{"formula": "Ag2MgSeSnTe3", "sg": "Cm", "xc": "r2SCAN meta-GGA", "theoretical band gap [eV]": 0.32}
{"formula": "CuGaMg4", "sg": "I422", "case": "under 8 GPa", "xc": "DFT-LDA", "volume [Å³/atom]": 16.2}
{"formula": "Co4GaN2Zn", "sg": "P-6m2", "xc": "PET-OMat-S (machine-learned potential)", "volume [Å³/atom]": 10.4}
{"formula": "AlPtRu", "sg": "Cmcm", "xc": "MACE-MPA-0 (machine-learned potential)", "shear modulus (Hill average) [GPa]": 64.41, "Young's modulus (Hill average) [GPa]": 176.4, "Poisson's ratio (Hill average)": 0.370, "longitudinal speed of sound in a polycrystal [km/s]": 5.000, "transverse speed of sound in a polycrystal [km/s]": 2.273, "elastic Debye temperature [K]": 313.9}
{"formula": "PPd2SnSr", "sg": "I4mm", "case": "+2.4% biaxial strain in (001), no Poisson relaxation", "xc": "MACE-MPA-0 (machine-learned potential)", "energy relative to the unstrained cell [meV/atom]": 9.533, "mean in-plane stress, positive in tension [GPa]": 2.888}
{"formula": "Co3Sn4", "sg": "R-3m", "xc": "SevenNet-l3i5 (machine-learned potential)", "bulk modulus [GPa]": 99}
{"formula": "CdMnNi2", "sg": "I4/mmm", "xc": "r2SCAN meta-GGA", "magnetic moment [μB/atom]": 0.00}
{"formula": "Al2LuO6Y", "sg": "P-3m1", "xc": "TASK", "theoretical smallest direct gap [eV]": 6.068}
{"formula": "CoCuH6K2", "sg": "P-3m1", "xc": "MACE-MPA-0 (machine-learned potential)", "shear modulus (Hill average) [GPa]": 17.40, "Young's modulus (Hill average) [GPa]": 44.23, "elastic constant C11 [GPa]": 55.23, "elastic constant C12 [GPa]": 18.00, "elastic constant C13 [GPa]": 1.06, "elastic constant C33 [GPa]": 157.7}
{"formula": "Co3Ir", "sg": "C2/m", "xc": "SevenNet-0 (machine-learned potential)", "volume [Å³/atom]": 11.7}
{"formula": "Ru8Ni", "sg": "I4/mmm", "xc": "PET-OMat-S (machine-learned potential)", "remark": "without LO-TO splitting", "highest zone-center phonon [cm-1]": 237}
{"formula": "AsAu3Se4", "sg": "P-43m", "xc": "MACE-MPA-0 (machine-learned potential)", "formation energy [eV/atom]": 0.05}
{"formula": "BePb3S2Se2", "sg": "R3m", "xc": "r2SCAN meta-GGA", "electron effective mass [m_e]": 0.80}
{"formula": "Ti2NbN3", "sg": "Immm", "case": "-3% biaxial strain in the (010) plane", "xc": "DFT (PBEsol)", "density of states within about 0.2 eV of the Fermi level [states/eV per atom]": 0.406, "energy relative to the unstrained cell [meV/atom]": 47.51, "mean in-plane stress, positive in tension [GPa]": -27.61}
{"formula": "Hg5S2Se2Te", "sg": "C2/m", "xc": "r2SCAN meta-GGA", "mean distance from the Hg site to its 6 nearest neighbours [Å]": 2.897}
{"formula": "CdHgSe8Si2Tl4", "sg": "P-42m", "xc": "HSE06 hybrid DFT", "remark": "doubtful", "extinction coefficient at 589 nm": 0.150}